Computed values

crystal & symmetry & system & functional & remark & result \\
\hline
Cu2TiW & Pmm2, #25 & - & optB86b-vdW & - & atomic volume 14 Å³ per atom \\
FeCoPt2 & Fm-3m & - & revPBE & not the ground state & atomic volume 14 Å³ per atom \\
ClCs4F2I & P4/mbm, #127 & - & DFT (PBEsol) & - & enthalpy of formation -2.2 eV atom⁻¹ \\
Ga5InS2Se4 & Cm, #8 & (100) plane strained biaxially by +3.6% & PBE+D3(BJ) & - & d_max from In to its first coordination shell 2.639 Å; relative change in the (100) interplanar spacing -4.656 % \\